Calculated properties

| Formula | Space group | Theory | Re εr at 633 nm wavelength | Imaginary relative permittivity (2nk) at 633 nm |
|---|---|---|---|---|
| monoclinic Y2Pt2Si | No. 15 | r2SCAN meta-GGA | 0.92 | 13 |
| rhombohedral Y8P3Te4S | No. 166 | r²SCAN+rVV10 | 4.0 | 9.0 |
| tetragonal RhAu4Zn5 | No. 123 | r2SCAN meta-GGA | -15 | 10 |
| monoclinic ordered Ta2.5Nb2.5W | No. 12 | r2SCAN meta-GGA | -0.82 | 17 |
| tetragonal LaScGa6 | No. 123 | r2SCAN meta-GGA | -17 | 33 |
| monoclinic Cu2Au3Al2 | No. 12 | r2SCAN meta-GGA | -13 | 16 |
| tetragonal Ta2NiAl | No. 99 | r2SCAN meta-GGA | 2.1 | 22 |
| orthorhombic Pd6Ag5Ga | No. 71 | r2SCAN meta-GGA | -7.9 | 18 |
| Heusler TmCu2In | - | r2SCAN meta-GGA | 0.30 | 17 |
| monoclinic Sc2Mo2C3 | No. 12 | r2SCAN meta-GGA | 6.3 | 18 |
| LiPuRuRh | F-43m | r2SCAN meta-GGA | 15 | 31 |
| monoclinic Ca3Au4Zn7 | No. 12 | r2SCAN meta-GGA | -16 | 15 |
| trigonal Ba2Sn6Bi | No. 164 | r2SCAN meta-GGA | -8.1 | 21 |
| trigonal ScZr2Ru3 | No. 164 | r2SCAN meta-GGA | 2.4 | 21 |
| tetragonal ScHf2Si2 | No. 127 | r2SCAN meta-GGA | 9.2 | 18 |
| orthorhombic CaNiZn | No. 74 | r2SCAN meta-GGA | -5.5 | 14 |
| In3Te | I4/mmm | r²SCAN+rVV10 | -13 | 35 |
| Y4Pt2Ag | R-3m | r2SCAN meta-GGA | -6.1 | 7.3 |
| tetragonal Pd6AuBi | No. 123 | r2SCAN meta-GGA | -8.8 | 23 |
| tetragonal Ca2LaMg5 | No. 139 | r2SCAN meta-GGA | -11 | 19 |
| MgHfRh2 | P4/mmm | r2SCAN meta-GGA | -5.3 | 16 |
| tetragonal HfCuIn2 | No. 123 | r2SCAN meta-GGA | 9.3 | 23 |
| orthorhombic Ru5ZnAl6 | No. 71 | r2SCAN meta-GGA | 2.4 | 18 |
| trigonal BaLaCu2Si2 | No. 164 | r2SCAN meta-GGA | -2.6 | 8.4 |
| tetragonal SrPdAuGa2 | No. 129 | r2SCAN meta-GGA | -16 | 16 |
| tetragonal BaCa2LaPt | No. 123 | r2SCAN meta-GGA | -2.8 | 13 |
| orthorhombic YPdGe2 | No. 63 | r2SCAN meta-GGA | 1.9 | 15 |
| ZrPd2Zn3 | P4mm | r2SCAN meta-GGA | -6.8 | 12 |
| Sc2PtSi2 | Immm | r2SCAN meta-GGA | -0.37 | 14 |
| tetragonal ZnGa4 | No. 114 | r2SCAN meta-GGA | -46 | 27 |
| Sc5AsSe5 | C2/m | r2SCAN meta-GGA | 5.8 | 2.4 |
| hexagonal Y3IrPdAgIn3 | No. 174 | r2SCAN meta-GGA | -1.1 | 20 |